{"formula": "Sc4N3", "sg": "R-3m", "case": "(01-18) surface", "xc": "the study of adsorption in HSE06+D4 (starting from r2SCAN's structures)", "adsorption energy of H by HSE06+D4 [eV]": -0.73}